First-principles data

Calculations on a neutral Ti interstitial in MgHfTi2O7 (C2) (33-atom cell) with HSE yield a largest shift of a host atom of 1.186 Å.
With r2SCAN+rVV10, we obtain for neutral interstitial Li (Li_i) in Pb5SnS5Te (#156) (supercell size: 36 atoms) a largest shift of a host atom of 0.209 Å.
With GGA-PBEsol, we obtain for a neutral native Ni interstitial (Ni_i) in Sr2Pt4NiGa3 (#115) (supercell size: 30 atoms) a largest shift of a host atom of 0.604 Å.
With r²SCAN, we obtain for neutral interstitial Cu (Cu_i) in lutetium(III) telluride (Lu2Te3) (#148) (supercell size: 30 atoms) a largest shift of a host atom of 0.105 Å.
With r²SCAN, we obtain for neutral interstitial B (B_i) in Pd12AgSn3 (#123) (supercell size: 32 atoms) a largest shift of a host atom of 0.162 Å.
With r²SCAN, we obtain for neutral interstitial H (H_i) in Zn2SnSi2O8 (#12) (supercell size: 26 atoms) a largest shift of a host atom of 0.311 Å.
Calculations on neutral interstitial H (H_i) in Pd5CuAl6 (#10) (supercell size: 24 atoms) with GGA-PBEsol yield a largest shift of a host atom of 0.204 Å.
Calculations on a neutral native In interstitial (In_i) in InAl6P7 (#119) (supercell size: 28 atoms) with r²SCAN yield a largest shift of a host atom of 1.711 Å.
Calculations on neutral interstitial He (He_i) in NaNbS6 (#9) (supercell size: 32 atoms) with HSE yield a largest shift of a host atom of 0.142 Å.
Calculations on neutral interstitial H (H_i) in RbMnP (#129) (supercell size: 24 atoms) with GGA-PBEsol yield a largest shift of a host atom of 0.118 Å.
With HSE, we obtain for a neutral native Cd interstitial (Cd_i) in MgCd2HgTe4 (#121) (supercell size: 40 atoms) a largest shift of a host atom of 0.210 Å.
With rVV10, we obtain for a neutral native Te interstitial (Te_i) in As2Te5 (#12) (supercell size: 35 atoms) a largest shift of a host atom of 0.628 Å.
With r²SCAN, we obtain for a neutral native Ga interstitial (Ga_i) in Hf10Ga6C (#162) (supercell size: 34 atoms) a largest shift of a host atom of 2.800 Å.
With r²SCAN, we obtain for a neutral native Zr interstitial (Zr_i) in ZrGaAl (#62) (supercell size: 24 atoms) a largest shift of a host atom of 2.453 Å.
Calculations on neutral interstitial B (B_i) in TiNbC2 (#123) (supercell size: 32 atoms) with r²SCAN yield a largest shift of a host atom of 0.281 Å.
Calculations on a neutral native B interstitial (B_i) in T2-Ta5B2Si (#140) (supercell size: 32 atoms) with r²SCAN (remark: doubtful: the result may have an error that comes from the set-up or the analysis) yield a largest shift of a host atom of 1.547 Å.
Calculations on a neutral O interstitial in MgVGaO4 (Imma) (28-atom cell) with r²SCAN yield a largest shift of a host atom of 0.611 Å.
With r²SCAN, we obtain for a neutral native Ag interstitial (Ag_i) in Ca2AgZn5 (#11) (supercell size: 32 atoms) a largest shift of a host atom of 0.728 Å.
Calculations on a neutral native Cs interstitial (Cs_i) in Cs2BiCl5 (#107) (supercell size: 32 atoms) with HSE yield a largest shift of a host atom of 0.319 Å.
Calculations on a neutral Y monovacancy (V_Y) (site 4 of 4) in Y8CoIn3 (#186) (supercell size: 24 atoms) with r²SCAN yield a largest shift of a host atom of 0.488 Å.
With HSE, we obtain for a neutral native As interstitial (As_i) in InAl5As6 (#5) (supercell size: 48 atoms) a largest shift of a host atom of 1.261 Å.
With r²SCAN, we obtain for a neutral Sc monovacancy (V_Sc) (8-fold site) in Sc4BiAs2 (#11) (supercell size: 28 atoms) a largest shift of a host atom of 0.187 Å.
With r²SCAN, we obtain for neutral antisite Pt on the Pd sublattice (Pt_Pd) in PtPdSi (#129) (supercell size: 24 atoms) a largest shift of a host atom of 0.042 Å.
Calculations on a neutral native Na interstitial (Na_i) in sodium hexafluorotitanate (Na2TiF6) (#162) (supercell size: 27 atoms) with r²SCAN yield a largest shift of a host atom of 1.844 Å.
With r²SCAN, we obtain for a neutral In interstitial in In3Ga3AlSb7 (P1) (28-atom cell) a largest shift of a host atom of 2.685 Å.
Calculations on a neutral O interstitial in Sc4As3Se (Pm-3m) (32-atom cell) with r²SCAN yield a largest shift of a host atom of 0.346 Å.
Calculations on a neutral S interstitial in Zn7S5Te2 (Cm) (28-atom cell) with r²SCAN yield a largest shift of a host atom of 1.042 Å.
Calculations on a neutral O interstitial in Y3Pt8Cu (P1) (36-atom cell) with GGA-PBEsol yield a largest shift of a host atom of 1.340 Å.
Calculations on neutral interstitial H (H_i) in RbTlC2O6 (#148) (supercell size: 30 atoms) with HSE yield a largest shift of a host atom of 0.626 Å.
Calculations on neutral interstitial Li (Li_i) in LaLuNb2O8 (#3) (supercell size: 24 atoms) with r²SCAN yield a largest shift of a host atom of 0.227 Å.
With GGA-PBEsol, we obtain for neutral interstitial Li (Li_i) in gadolinium fluorosulfide (GdSF) (#129) (supercell size: 24 atoms) a largest shift of a host atom of 0.086 Å.
Calculations on neutral interstitial F (F_i) in CaLa2CoO6 (#148) (supercell size: 30 atoms) with r²SCAN yield a largest shift of a host atom of 2.087 Å.